Simulation summary

amorphous In-Ga-Zn oxide (In:Ga:Zn = 10:1:1), O atom (bonded to 4 In; 3.34 Å from the defect) at an O vacancy holding one H (charge +1; as H on metal; the missing O was bonded to 3 In; nearest metals In at 1.9 Å, In at 2.2 Å, In at 2.8 Å, In at 3.3 Å and In at 3.6 Å) by LAK on r2SCAN geometries (remark: such values missed their lab check; a learned potential made the glass; the sign means little, as η is near 1) => quadrupole coupling C_Q of ¹⁷O -2.05 MHz
a-InGaZnO4 (cooling rate 3 K/ps), O atom (bonded to 1 In, 1 Ga and 1 Zn; 2.95 Å from the defect) at interstitial H (charge -1; as H on metal; nearest metals Zn at 1.6 Å, Zn at 1.8 Å, Ga at 3.0 Å, Zn at 3.4 Å and Zn at 3.4 Å) by HSE06 on r2SCAN geometries (remark: such values missed their lab check; a learned potential made the glass; usually not the lowest form at this charge; includes a lasting rearrangement of the glass) => quadrupole coupling C_Q of ¹⁷O 5.85 MHz
amorphous multicomponent oxide with In, Ga and Zn cations in a mole ratio of 5:1:3, O atom (bonded to 1 In and 2 Ga; 2.95 Å from the defect) at an O vacancy holding one H (charge -1; as H on metal; the missing O was bonded to 2 In, 1 Ga and 1 Zn; nearest metals Ga at 2.0 Å, In at 2.2 Å, In at 2.2 Å, Zn at 2.3 Å and In at 3.4 Å) by DFT-r2SCAN (remark: such values missed their lab check; a learned potential made the glass; it may ionize in a larger cell; metals trap two of the electrons, and in HSE06 such forms are almost never as stable as charge +1) => quadrupole coupling C_Q of ¹⁷O 5.55 MHz, field-gradient asymmetry η 0.61
amorphous In-Ga-Zn oxide (In:Ga:Zn = 4:2:3), O atom (bonded to 1 In, 1 Ga and 1 Zn at 1.82 to 2.07 Å), defect-free, quenched sample 3 by DFT-r2SCAN (remark: such values missed their lab check; a learned potential made the glass) => quadrupole coupling C_Q of ¹⁷O 4.26 MHz, field-gradient asymmetry η 0.78
amorphous In-Ga-Zn oxide (In:Ga:Zn = 3:1:1), O atom (bonded to 3 In and 1 Zn at 1.98 to 2.44 Å), defect-free, quenched sample 3 by HSE06 on r2SCAN geometries (remark: such values missed their lab check; a learned potential made the glass) => quadrupole coupling C_Q of ¹⁷O 1.86 MHz
amorphous multicomponent oxide with In, Ga and Zn cations in a mole ratio of 3:1:2, O atom (bonded to 3 In and 1 Ga at 1.89 to 2.64 Å), defect-free, quenched sample 5 by DFT-r2SCAN (remark: such values missed their lab check; a learned potential made the glass) => quadrupole coupling C_Q of ¹⁷O 3.68 MHz, field-gradient asymmetry η 0.48
In-Zn-O in the amorphous phase (In:Zn at. ratio 1:3), O atom (neighbours Zn at 1.85 Å (which has 4 O), Zn at 1.86 Å (4 O), In at 2.02 Å (6 O); 3.45 Å from the defect) at an O vacancy (charge +2; the missing O was bonded to 4 Zn; nearest metals Zn at 2.4 Å, Zn at 2.5 Å, Zn at 2.6 Å, Zn at 2.6 Å and Zn at 3.3 Å) by HSE06 on r2SCAN geometries (remark: such values missed their lab check; a learned potential made the glass; includes a lasting rearrangement of the glass) => quadrupole coupling C_Q of ¹⁷O 5.22 MHz, field-gradient asymmetry η 0.48
amorphous multicomponent oxide with In, Ga and Zn cations in a mole ratio of 1:1:4, O atom (bonded to 3 In and 1 Zn at 1.99 to 2.23 Å), defect-free, quenched sample 1 by LAK on r2SCAN geometries (remark: such values missed their lab check; a learned potential made the glass) => quadrupole coupling C_Q of ¹⁷O -2.05 MHz